Computed values

With PBEsol on r2SCAN+rVV10 geometries, we obtain for a freestanding (001)-oriented tetragonal Hf₀.₅Zr₀.₅O₂ (P42/nmc) thin film with a thickness of 6 cation layers (bare slab biaxially strained by -3%, Hf and Zr on alternating cation planes, indices based on a 3.6 × 3.6 × 5.2 Å unit cell) (remark: not checked against measurements) a surface energy (mean of both faces, relative to the equally strained crystal) of 1.31 J/m², an energy relative to the bulk monoclinic (P21/c) phase without strain of 538.9 meV per cation, an energy of the equally strained crystal that it was cut from relative to the bulk monoclinic (P21/c) phase without strain of 211.3 meV per cation and a magnitude of the difference between its faces' vacuum levels of 0.00 eV.

Calculations on a freestanding (001)-oriented tetragonal HfO₂ (P42/nmc) thin film with a thickness of 3 cation layers (Miller indices referred to a 3.6 × 3.6 × 5.2 Å cell, clean surface, symmetry-constrained) with one-shot HSE06 on r2SCAN+rVV10 orbitals and geometries (remark: not checked against measurements; keeps its phase only while its symmetry is held) yield a surface energy (mean of both faces) of 1.29 J/m² and an energy relative to the bulk monoclinic (P21/c) phase of 838.5 meV per cation.

With LDA on r2SCAN+rVV10 geometries, we obtain for a freestanding ZrO₂ membrane with (201) faces and 8 cation layers, derived from the antipolar orthorhombic Pbca polymorph (indexed with a = 10.1 Å, b = 5.3 Å, c = 5.1 Å, coverage of 3 H₂O per 75 Å² on each surface) (remark: the same calculation in r2SCAN+rVV10 missed its lab check) a surface energy (mean of both faces, relative to the crystal and free H2O at 0 K) of 0.40 J/m² and an energy change from the bare film (per H2O taken up, negative if favorable) of -2.010 eV.